AlEt3 adsorbed on bare bixbyite In2O3(111), coverage 0.56 per nm², intact | r2SCAN+rVV10 (remark: at best metastable, as a reacted form is lower in r2SCAN+rVV10) | net Bader charge on the adsorbate: 0.20 e | vacuum level shift on adsorption: -0.12 eV
pristine InP(110), C atom (in CH3; bonded to 3 H, and to In of the surface) of the adsorbed product of the step InMe3 → InMe2* + Me*, coverage 0.68 per nm² | r2SCAN on r2SCAN+rVV10 geometries (remark: the product may have lower forms) | Bader charge of C (ground state): -0.32 e | Bader charge of C (with the core hole, counting its charge): -1.23 e | adsorbate's gain of Bader electrons with the core hole (which overstates the charge transfer): 0.42
rutile GeO<sub>2</sub> [P4<sub>2</sub>/mnm, #136], Mn-for-Ge substitution (MnGe), net spin 3 μB at charge 0 and 4 μB at charge -1 | HISS (remark: such values missed their lab check) | relaxation energy (charge 0, from the geometry of charge -1): 1.20 eV | Huang Rhys factor (charge 0, from the geometry of charge -1): 17 | effective phonon energy (charge 0, along the 0/-1 configuration coordinate): 66 meV | relaxation energy (charge -1, from the geometry of charge 0): 1.31 eV | Huang Rhys factor (charge -1, from the geometry of charge 0): 18 | effective phonon energy (charge -1, along the 0/-1 configuration coordinate): 67 meV
reaction Ti(N(CH3)2)2Cl2* → Ti(CH3NCH2)(N(CH3)2)Cl2* + H* on Si-terminated C54-TiSi2(111) precovered with 3.7 N(CH3)2 per nm², 1.36 nm² cell | harmonic transition-state theory on rev-vdW-DF2 (remark: this method missed its lab check on clean surfaces' barriers; may be too fast, as any rise to the separated fragments isn't counted) | log10 of the forward rate constant in s⁻¹ (200 °C): -3.5 | log10 of the forward rate constant in s⁻¹ (300 °C): -0.8 | log10 of the forward rate constant in s⁻¹ (400 °C): 1.2 | log10 of the reaction probability per collision from the gas (300 °C, if the layer doesn't block it): -14.5
gaseous HfCl3(OMe), name: trichloro(methoxo)hafnium | binary-encounter-Bethe (BEB) theory on G0W0 levels//ωB97X-D3(BJ) (remark: not checked against measurements) | electron-impact ionization rate coefficient (Maxwellian electrons, kT = 2 eV): 2.9e-16 m³/s | electron-impact ionization rate coefficient (Maxwellian electrons, kT = 3 eV): 3e-15 m³/s | electron-impact ionization rate coefficient (Maxwellian electrons, kT = 5 eV): 2.3e-14 m³/s | electron-impact ionization rate coefficient (Maxwellian electrons, kT = 10 eV): 1.3e-13 m³/s
Ta<sub>2</sub>C [P-3m1, #164], interstitial Cd diffusion | r2SCAN (remark: not checked against measurements) | migration barrier (within the (001) plane): 3.54 eV | upper bound on the migration barrier (in all three dimensions): 4.09 eV | solution energy at the highest saddle (against bulk Cd): 12.35 eV | energy of the true interstitial above the lowest form, where it takes a host atom's site: 0.51 eV | migration barrier as a true interstitial, never resting on a host atom's site: 3.03 eV
near-interfacial C-site Si in the SiO<sub>2</sub>/4H-SiC(1-100) system, 0.7 Å into the 4H-SiC from interface 1, at a site bonded to 4 Si | r2SCAN (remark: one site in one model; includes a wider rearrangement of the stack; a charge may be bound only by the small cell; the same calculation in HSE06 missed its lab check) | transition level above valence band of 4H-SiC (+1/0): 0.35 eV
non-crystalline Ga-Zn oxide of metal composition Ga:Zn = 1:5, Zn atom (bonded to 4 O; 2.46 Å from the defect) at interstitial H (charge -1; as a hydroxyl; nearest metals Zn at 2.4 Å, Zn at 2.4 Å, Zn at 2.5 Å, Ga at 2.6 Å and Zn at 2.8 Å) | HSE06 on r2SCAN geometries (remark: such values missed their lab check; a learned potential made the glass; metals trap two of the electrons, and in HSE06 such forms are almost never as stable as charge +1) | quadrupole coupling C_Q of ⁶⁷Zn: -22.5 MHz
amorphous In-Ga-Zn-O (In:Ga:Zn = 4:1:1), O atom (bonded to 2 In and 1 Ga at 1.84 to 2.17 Å) (the lower in coupling of 2 such), defect-free, quenched sample 6 | r2SCAN with semicore states (remark: such values missed their lab check; a learned potential made the glass) | quadrupole coupling C_Q of ¹⁷O: 4.82 MHz
2H-MoSe<sub>2</sub>:Mn (P63/mmc, [Mn] = 6.7×10²⁰ cm⁻³, 4.17% of Mo sites), bulk layered crystal, periodic array of neutral dopants, at the undoped r2SCAN+rVV10 lattice, site symmetry mm2, no spin-orbit coupling | LAK on r2SCAN+rVV10 geometries (remark: not checked against measurements; another form is close in energy, and other methods may prefer it; the valence band edge is ill-defined) | shift on doping of the lowest level into which the valence band edge splits (majority spin): -0.205 eV | spectral weight of the lowest level into which the valence band edge splits (majority spin): 55 % | shift on doping of the second-lowest level into which the valence band edge splits (majority spin): 0.147 eV | spectral weight of the second-lowest level into which the valence band edge splits (majority spin): 29 % | shift on doping of the third-lowest level into which the valence band edge splits (majority spin): 0.584 eV | spectral weight of the third-lowest level into which the valence band edge splits (majority spin): 13 %
β-ZrF4(100) with one added ZrF4 unit, reaction Zr* + F* + H2O(g) → Zr(OH)* + HF(g) at the added Zr atom (originally bonded to 6 F), 1.54 nm² cell | ωB97M-V//r2SCAN+rVV10 (remark: not checked against measurements) | reaction energy of the ligand's uptake: 0.22 eV
O atom adsorbed on Mo(321) at an I precoverage of 5.4 nm⁻², 1.11 nm² cell | r2SCAN+rVV10//rev-vdW-DF2 (remark: the same calculation in rev-vdW-DF2 missed its lab check on clean surfaces) | formation energy (against H2O(g) and H2(g)): -1.37 eV | change in adsorption energy from the clean surface (positive if weaker): 0.58 eV
silicon-rich hydrogenated amorphous silicon nitride (SiN:H) with 13% H (modelled as Si52N56H16), one N2 molecule, at one cell's bottleneck, centred 1.81 Å from the nearest atom of the undisturbed glass, closest contact N to N 2.21 Å, at the transition state | r2SCAN+rVV10 (remark: the glass is a bond-switching model; for the intact gas, which may also react with the glass; the gas reacts beyond the saddle; the gas is partly an ion, which semilocal DFT favours) | harmonic wavenumber of the guest with the glass held still (highest mode): 2180 cm-1 | harmonic wavenumber of the guest with the glass held still (2nd highest mode): 500 cm-1 | harmonic wavenumber of the guest with the glass held still (3rd highest mode): 420 cm-1 | harmonic wavenumber of the guest with the glass held still (4th highest mode): 300 cm-1 | harmonic wavenumber of the guest with the glass held still (5th highest mode): 240 cm-1
non-crystalline In-Zn oxide of metal composition In:Zn = 5:1, O atom (neighbours In at 2.03 Å (which has 6 O), In at 2.03 Å (6 O), In at 2.10 Å (6 O); 3.63 Å from the defect) at an O vacancy holding one H (charge -1; as H on metal; the missing O was bonded to 3 In; nearest metals In at 1.8 Å, In at 2.1 Å, In at 2.4 Å, In at 3.4 Å and In at 3.6 Å) | r2SCAN ΔSCF (remark: not checked against measurements; a learned potential made the glass; it may ionize in a larger cell; metals trap two of the electrons, and in HSE06 such forms are almost never as stable as charge +1; without the cell's charged background, about 0.2 eV higher per unit of positive charge) | core-level O 1s binding-energy shift (relative to its element's mean in the defect-free film): -0.42 eV
HfZrO<sub>4</sub> [Pc, #7], H–C complex (H<sub>i</sub>–C<sub>O</sub>), on the O site with 2 Hf + 2 Zr neighbours at a mean 2.19 Å, net spin 1 μB at charge 0 and 0 μB at charge -1, in a metastable form at charge 0 | r2SCAN (remark: one charge is never the lowest (negative U); the host also self-traps holes; such barriers missed their lab check, and real ones can be far lower) | classical capture barrier from the configuration-coordinate curves (hole capture at charge -1): 0.24 eV | Marcus capture barrier (hole capture at charge -1): 0.16 eV
(2×1)-reconstructed Si(001) slab with the remaining surface sites capped by Cl atoms, reaction GeH3SiH3(g) → GeH3* + SiH3* (dissociative adsorption) at the two atoms of one dimer (bare Si and bare Si), 2.36 nm² cell | r2SCAN+rVV10 | length of the new Ge-Si bond in the product: 2.39 Å | length of the new Si-Si bond in the product: 2.35 Å
Si<sub>0.5</sub>Ge<sub>0.5</sub>(100) with every dimer's Si capped by OH and its Ge by H, the OH groups on alternate sides of the row, band of the Si-O stretch of OH bonded to Si (mixed with the bend of OH bonded to Si; motion of the slab's own bonds; the lower in wavenumber of 2 such; 3 modes per cell) at the reacting site before the step O-H* + MoO2Cl2 → O-MoO2Cl* + HCl, 1.2 nm² cell | r2SCAN+rVV10 (remark: not checked against measurements; one random arrangement of the alloy) | infrared intensity (per cell, field normal to the surface): 230 km/mol
zinc-blende AlAs [F-43m], Re on Al's site | r2SCAN with HSE06 band edges (remark: a charge may not be stable) | lowest stable charge: -1 e
bare m-HfO<sub>2</sub>(-111), reaction CCTBA → CO* + C11H10Co2O5* (dissociative adsorption), 1.31 nm² cell | rev-vdW-DF2//r2SCAN+rVV10 (remark: not checked against measurements) | reaction energy (from the separated reactants to the product): 0.32 eV | reaction energy (from the separated reactants to the product, at the best site found): -0.72 eV
bare Ta(110), surface Ta atom (bonded to H and 10 Ta, and to C and Al of the adsorbate; 0.1 Å above the adsorbate-free surface's top heavy atom) beside reacted AlMe3 (split into C2H5Al (on Ta), H (on Ta) and CH3 (on Ta)), coverage 0.81 per nm² | r2SCAN on r2SCAN+rVV10 geometries (remark: other products may be lower) | Bader charge of Ta (ground state): 0.36 e | Bader charge of Ta (with the core hole, counting its charge): -0.40 e
amorphous In-Ga-Zn-O (In:Ga:Zn = 2:1:3), In atom (bonded to 6 O; 2.67 Å from the defect) at interstitial H (charge -1; as a hydroxyl; nearest metals Ga at 2.3 Å, In at 2.7 Å, Zn at 2.7 Å, In at 2.9 Å and In at 3.0 Å) | r2SCAN (remark: such values missed their lab check, which had only other elements; a learned potential made the glass; the structure isn't a minimum in HSE06; it may ionize in a larger cell; metals trap two of the electrons, and in HSE06 such forms are almost never as stable as charge +1) | quadrupole coupling C_Q of ¹¹⁵In: -316 MHz | field-gradient asymmetry η: 0.45
TiSi [Pnma], free-standing 2.93 nm thick (100) film, 36 atomic layers, both faces Ti-terminated and cut 0.86 Å above the next Si layer, 300 K, current along [001] | PBEsol on rescaled r2SCAN geometries (remark: not checked against measurements) | ballistic conductance per width: 7.26 G₀/nm | ballistic conductance per cross-sectional area: 0.193 ×10¹⁵ S/m² | ratio to the bulk's ballistic conductance per area: 0.786 | ratio to the bulk's conductivity (at the same constant relaxation time): 0.499
RhCl3 adsorbed on Rh(111) with an B precoverage of 23.8 nm⁻², in-plane cell area 1.01 nm² | optB88-vdW//rev-vdW-DF2 (remark: the same calculation in rev-vdW-DF2 missed its lab check on clean surfaces; the surface itself rearranges; the layer rearranges into a lower form than its reference; an adsorbed state may be short-lived; it may split as it lands; the layer has a lower arrangement that the search missed) | adsorption energy (negative if bound): -5.51 eV
α-cristobalite SiO<sub>2</sub>(101) slab with single (Q3) silanols at a coverage of 4.9 nm⁻², surface O atom (bonded to Si, and to Zn of the adsorbate; 0.2 Å below the adsorbate-free surface's top heavy atom) beside the adsorbed product of the step O-ZnMe* + O3 → O-Zn(OOOMe)* (earlier: ZnMe2 binds at O-H and loses Me as CH4), coverage 0.61 per nm² | r2SCAN ΔSCF on r2SCAN+rVV10 geometries (remark: its lab check passed, but had no case like this; the product may have lower forms) | core-level O 1s binding energy (from the vacuum level of the adsorbate-free surface, calibrated to one measured line): 536.40 eV | core-level O 1s binding-energy shift (relative to the substrate's own line): -1.57 eV | initial-state part of the O 1s shift (relative to the substrate's own line): -1.16 eV | final-state (screening) part of the O 1s shift (relative to the substrate's own line): -0.41 eV